First-principles data

* ScZrSiGeAs2 (Pmm2): PET-MAD-S 1.6 (machine-learned potential) atomic volume 19 Å³/atom